Computed values

At the LDA level, a vanadium-for-Ge substitution in scheelite ZrGeO4 (1 out of 8) shows a net spin moment of the cell of 1 μB and a largest spin moment on one atom of 0.987 μB. At the r2SCAN level, an As-for-Se substitution (AsSe) in orthorhombic LiH2SeI (#51) (1 out of 8) shows a net spin moment of the cell of 1 μB and a largest spin moment on one atom of 0.413 μB. According to PBEsol, a neutral B vacancy in KB2TaO6 (Pmn21) (40-atom cell) has a net spin moment of the cell of 1 μB and a largest spin moment on one atom of 0.318 μB. According to PBEsol, a Se-for-Cl substitution (SeCl) in orthorhombic LiH2OCl (#51) (1 out of 8) has a net spin moment of the cell of 1 μB and a largest spin moment on one atom of 0.420 μB. According to vdW-DF-C09, a neutral Cd-site vacancy (VCd) in rhombohedral MgCdZn4S6 (#146) (48-atom supercell) (remark: doubtful: the moment doesn't fit the electron count, so bands are partly filled on this k-mesh) has a net spin moment of the cell of 1.403 μB and a largest spin moment on one atom of 0.269 μB. According to r2SCAN, a neutral Ag interstitial in Cs2AgFeCl6 (Fm-3m) (40-atom cell) (remark: not the ground state) has a net spin moment of the cell of 19 μB and a largest spin moment on one atom of 3.983 μB. According to LDA, C substituting for Ga in chalcopyrite CuGaS2 (I-42d) (25% C) has a net spin moment of the cell of 0.947 μB and a largest spin moment on one atom of 0.174 μB. At the SOGGA level, a neutral Cd vacancy in Cd4Al6O12Te (I-43m) (46-atom cell) (remark: doubtful: the moment doesn't fit the electron count, so bands are partly filled on this k-mesh) shows a net spin moment of the cell of 0.814 μB and a largest spin moment on one atom of 0.116 μB. At the WC level, a neutral Na vacancy in K2NaI3 (Immm) (30-atom cell) (remark: doubtful) shows a net spin moment of the cell of 0.387 μB and a largest spin moment on one atom of 0.063 μB. According to PBEsol, a neutral K vacancy in RbKAuSb (P21/m) (32-atom cell) (remark: doubtful) has a net spin moment of the cell of 0.252 μB. According to PBEsol, a Cl-for-O substitution (ClO) (next to 1 W) in tetragonal ordered BaW0.5Mo0.5O4 (#82) (1 out of 16) has a net spin moment of the cell of 1 μB. At the TASK level, a Hg-for-Al substitution (HgAl) in tetragonal BeAl2SiN4 (#121) (1 out of 16) shows a net spin moment of the cell of 0.996 μB and a largest spin moment on one atom of 0.124 μB. According to PBEsol, Ba substituting for Rb in Rb2NaCrF6 (Fm-3m) (1 in 6) has a net spin moment of the cell of 10 μB and a largest spin moment on one atom of 2.830 μB. At the LDA level, a Zr-for-vanadium substitution (Zr_V) in monoclinic Ca2VO3 (#12) (1 out of 8) (remark: doubtful: the moment doesn't fit the electron count, so bands are partly filled on this k-mesh) shows a net spin moment of the cell of 1.344 μB and a largest spin moment on one atom of 2.700 μB. According to PBEsol, a neutral Te-on-Ag antisite in RbAg3Te2 (P-3m1) (36-atom cell) (remark: doubtful) has a net spin moment of the cell of 0.444 μB and a largest spin moment on one atom of 0.089 μB. At the r2SCAN level, a neutral Na-site vacancy (VNa) (site 1 of 2) in rhombohedral Na2ScAgCl6 (#146) (30-atom supercell) shows a net spin moment of the cell of 1 μB and a largest spin moment on one atom of 0.191 μB. According to PBEsol, an As-for-S substitution (AsS) in orthorhombic Ag2HgSnS2Se2 (#42) (x_As = 25%) (remark: doubtful) has a net spin moment of the cell of 0.070 μB and a largest spin moment on one atom of 0.015 μB. At the PBEsol level, a Nb-for-Zr substitution (NbZr) in cubic ordered BaZr0.5Ti0.5O3 (#225) (1 out of 4) (remark: doubtful) shows a net spin moment of the cell of 0.329 μB and a largest spin moment on one atom of 0.089 μB. According to WC, an As-for-S substitution (AsS) (site 2 of 5) in triclinic KB3S5 (#1) (1 out of 20) has a net spin moment of the cell of 1 μB and a largest spin moment on one atom of 0.601 μB. According to PBEsol, a neutral La-site vacancy (VLa) in orthorhombic LaTaN2O (#57) (40-atom supercell) (remark: doubtful: the moment doesn't fit the electron count, so bands are partly filled on this k-mesh) has a net spin moment of the cell of 2.478 μB and a largest spin moment on one atom of 0.247 μB. At the HISS level, a Cd-for-Ni substitution (CdNi) in tetragonal SrLaNiO4 (#107) (1 out of 5) shows a net spin moment of the cell of 3 μB and a largest spin moment on one atom of 0.992 μB. According to r2SCAN, a neutral Li-site vacancy (VLi) in triclinic LiMnAsO5 (#2) (32-atom supercell) has a net spin moment of the cell of 1 μB and a largest spin moment on one atom of 2.687 μB. According to PBEsol, a Bi-for-Te substitution (BiTe) in trigonal ordered K0.5Na0.5CuTe (#164) (1 out of 8) (remark: doubtful) has a net spin moment of the cell of 0.380 μB and a largest spin moment on one atom of 0.058 μB. At the PBEsol level, a W-for-Sn substitution (WSn) in cubic SnO2 (#205) (1 out of 8) (remark: doubtful: the moment doesn't fit the electron count, so bands are partly filled on this k-mesh) shows a net spin moment of the cell of 1.5 μB and a largest spin moment on one atom of 0.932 μB. According to AM05, a neutral Ca-on-Sb antisite defect (CaSb) in monoclinic Ca2MnSbO6 (#12) (40-atom supercell) (remark: not the ground state) has a net spin moment of the cell of 13 μB and a largest spin moment on one atom of 2.964 μB. According to OFR2, tetragonal In7FeP8 (#115) (distant dopant pair) (remark: doubtful: the moment doesn't fit the electron count, so bands are partly filled on this k-mesh) has a net spin moment of the cell of 8.92 μB and a largest spin moment on one atom of 3.355 μB. According to r2SCAN, a neutral Cr interstitial in BiCrF6 (R-3) (32-atom cell) has a net spin moment of the cell of 18 μB and a largest spin moment on one atom of 3.294 μB. At the PBEsol level, Ga substituting for Cd (site 1 of 2) in MgCd3Te4 (Pmm2) (1 in 12) (remark: doubtful) shows a net spin moment of the cell of 0.500 μB and a largest spin moment on one atom of 0.111 μB. At the r2SCAN level, a Te-for-Cl substitution (TeCl) (site 2 of 3) in orthorhombic Cs5Nb2S4Cl9 (#71) (1 out of 18) shows a net spin moment of the cell of 1 μB and a largest spin moment on one atom of 0.354 μB. At the r2SCAN level, a Bi-for-Te substitution (BiTe) in α-TeO2 (1 out of 8) shows a net spin moment of the cell of 1 μB and a largest spin moment on one atom of 0.070 μB. According to HSE06, Cl substituting for S (4-fold site) in Sc2MnS4 (C2/m) (1 in 16) (remark: doubtful) has a net spin moment of the cell of 0.250 μB and a largest spin moment on one atom of 4.458 μB. According to SOGGA, a neutral Al-site vacancy (VAl) (site 2 of 5) in monoclinic GaAl5N5P (#8) (36-atom supercell) has a net spin moment of the cell of 0.999 μB and a largest spin moment on one atom of 0.204 μB.